transition-state theory on HSE06-D3(BJ)//r2SCAN+rVV10 gives the reaction [C2H3O2]* + WF6 → F* + [C2H3O2]WF5 at a full inhibitor layer of acetic acid (bound by AcOH + OH* → C2H3O2* + H2O; 3.4 per nm²) on amorphous SiO2 surface with an OH density of 4.1 nm⁻² (1.45 nm² cell, gas at 10 Pa) (remark: not checked against measurements; an unconfirmed saddle; one patch of a glass that a learned potential made; the slab has a lower form; with estimated vibrations) an Arrhenius activation energy for reaction from the adsorbed state (400 °C) of 1.52 eV, a log10(k/s⁻¹) from the adsorbed state at 400 °C of -0.8, a log10 of the back-reaction rate constant in s⁻¹ at 400 °C of -3.1 and a decadic logarithm of the reaction probability per incident molecule at 400 °C of -13.9. transition-state theory on ωB97M-V//r2SCAN+rVV10 predicts that the reaction Hf(NMe2)4 → HfC8H24N4(H)* (in which the surface's O-H bond parts, with what it took from the surface in brackets; Hf(NMe2)4 = tetrakis(dimethylamido)hafnium) at a full inhibitor layer of methoxytrimethylsilane (bound by SiMe3(OMe) + H* → SiC3H9* + CH4O; 2.5 per nm²) on amorphous HfO2 surface with an OH density of 6.7 nm⁻² (1.19 nm² cell, gas at 10 Pa) (remark: not checked against measurements; an unconfirmed saddle; one patch of a glass that a learned potential made; with estimated vibrations) has an Arrhenius activation energy for reaction from the adsorbed state (250 °C) of 0.35 eV, a log10(k/s⁻¹) from the adsorbed state at 250 °C of 7.8 and a base-10 logarithm of the per-site forward rate in s⁻¹ at 250 °C, assuming no reverse reaction of -0.8. transition-state theory on optB88-vdW//r2SCAN+rVV10 gives the reaction Ru(EtCp)2 → C14H17Ru* + H* (by C-H scission; Ru(EtCp)2 = bis(ethylcyclopentadienyl)ruthenium) at a full inhibitor layer of methanethiol (bound by MeSH → CH3S* + ½ H2; 6.3 per nm²), less one molecule per cell, on clean (0001) surface of ruthenium (1.57 nm² cell, gas at 10 Pa) (remark: not checked against measurements; with estimated vibrations) an Arrhenius activation energy for reaction from the adsorbed state (250 °C) of 1.04 eV, a log10(k/s⁻¹) from the adsorbed state at 250 °C of 2.8, a log10 of the back-reaction rate constant in s⁻¹ at 250 °C of 8.4 and a decadic logarithm of the reaction probability per incident molecule at 250 °C of -7.6. transition-state theory on r2SCAN+rVV10 predicts that the reaction [C6H6N]* + HfCl4 → Cl* + [C6H6N]HfCl3 at a full inhibitor layer of aniline (bound by aniline → C6H6N* + ½ H2; 4.3 per nm²) on clean (110)-oriented NiAl surface (0.92 nm² cell, gas at 10 Pa) (remark: not checked against measurements; a lower path may exist; from a constrained structure, not a true saddle; with estimated vibrations) has an Arrhenius activation energy for reaction from the adsorbed state (250 °C) of 1.92 eV, a log10(A / s⁻¹) for the reaction from the adsorbed state at 250 °C of 12.5, a log10(k/s⁻¹) from the adsorbed state at 250 °C of -6.0 and a decadic logarithm of the reaction probability per incident molecule at 250 °C of -19.4. transition-state theory on HSE06-D3(BJ)//r2SCAN+rVV10 predicts that the reaction N-H* + Ru(tmm)(CO)3 → N-Ru(CO)3(tmm·H)* (Ru(tmm)(CO)3 = tricarbonyl(trimethylenemethane)ruthenium) at a full inhibitor layer of benzenethiol (bound by PhSH + NH2* → C6H5S* + NH3; 3.4 per nm²), less one molecule per cell, on amorphous Si3N4 with 4.3 NH2 and 4.3 NH per nm² (1.16 nm² cell, gas at 10 Pa) (remark: not checked against measurements; its edge-sharing tetrahedra may be unusually reactive; one patch of a glass that a learned potential made; the slab has a lower form; with estimated vibrations) has an Arrhenius activation energy for reaction from the adsorbed state (250 °C) of 1.55 eV, a log10(k/s⁻¹) from the adsorbed state at 250 °C of -1.7, a log10 of the back-reaction rate constant in s⁻¹ at 250 °C of 5.2 and a base-10 logarithm of the per-site forward rate in s⁻¹ at 250 °C, assuming no reverse reaction of -10.6. transition-state theory on HSE06-D3(BJ)//r2SCAN+rVV10 gives the reaction O-H* + HfCpCl3 → O-Hf(C5H5)Cl2* + HCl (HfCpCl3 = trichloro(cyclopentadienyl)hafnium) on amorphous TiO2 surface with an OH density of 4.1 nm⁻² (1.46 nm² cell, gas at 10 Pa) (remark: r2SCAN+rVV10 missed its lab check on sticking probabilities; one patch of a glass that a learned potential made; with estimated vibrations) an Arrhenius activation energy for reaction from the adsorbed state (250 °C) of 0.56 eV, a log10(k/s⁻¹) from the adsorbed state at 250 °C of 7.7, a log10 of the back-reaction rate constant in s⁻¹ at 250 °C of 11.2 and a decadic logarithm of the reaction probability per incident molecule at 250 °C of 0.0. transition-state theory on r2SCAN+rVV10 gives the reaction [C2H5O]* + HfCp(NMe2)3 → NMe2* + [C2H5O]Hf(C5H5)(NMe2)2 (HfCp(NMe2)3 = (cyclopentadienyl)tris(dimethylamido)hafnium) at a full inhibitor layer of ethanol (bound by EtOH → C2H5O* + ½ H2; 4.7 per nm²), less one molecule per cell, on clean (111) surface of copper (1.48 nm² cell, gas at 10 Pa) (remark: not checked against measurements; from a constrained structure, not a true saddle; with estimated vibrations) an Arrhenius activation energy for reaction from the adsorbed state (250 °C) of 0.64 eV, a log10(A / s⁻¹) for the reaction from the adsorbed state at 250 °C of 12.7, a log10(k/s⁻¹) from the adsorbed state at 250 °C of 6.6, a log10 of the back-reaction rate constant in s⁻¹ at 250 °C of 3.7 and a decadic logarithm of the reaction probability per incident molecule at 250 °C of -5.2. transition-state theory on r2SCAN+rVV10 predicts that the reaction [C4H10O3P]H* + Mo(NtBu)2(NMe2)2 → [C4H10O3P]Mo(NtBu)2(NMe2)* + HNMe2 (Mo(NtBu)2(NMe2)2 = bis(tert-butylimido)bis(dimethylamido)molybdenum) at a full inhibitor layer of butylphosphonic acid (bound by BuPO3H2 → PC4H10O3* + ½ H2; 5.4 per nm²), less one molecule per cell, on bare W(110) (1.48 nm² cell, gas at 10 Pa) (remark: not checked against measurements; from a constrained structure, not a true saddle; other bonds change too; the reference layer relaxed to a lower form; the top may be a constrained point on the way into the layer; with estimated vibrations) has an Arrhenius activation energy for reaction from the adsorbed state (250 °C) of 0.80 eV, a log10(A / s⁻¹) for the reaction from the adsorbed state at 250 °C of 9.3, a log10(k/s⁻¹) from the adsorbed state at 250 °C of 1.5 and a decadic logarithm of the reaction probability per incident molecule at 250 °C of -12.6.